First-principles data

PBEsol + spin-orbit coupling run on ThRhSn in P-62m finished: Drude plasma energy = 2.1 eV, vF,rms = 0.39 ×10⁶ m/s, ħω_ln = 10 meV, λ-weighted rms phonon frequency √⟨ω²⟩ = 12 meV, Eliashberg function moment 2∫ω α²F(ω) dω = 22 meV², phonon energy at which the cumulative electron-phonon coupling λ(ω) reaches half its total = 10 meV
PBEsol + spin-orbit coupling run on HfTi₃N₄ in Cmmm, orthorhombic finished: Drude plasma energy = 7.1 eV, vF,rms = 0.69 ×10⁶ m/s, ħω_ln = 32 meV, λ-weighted rms phonon frequency √⟨ω²⟩ = 40 meV, Eliashberg function moment 2∫ω α²F(ω) dω = 1200 meV², phonon energy at which the cumulative electron-phonon coupling λ(ω) reaches half its total = 29 meV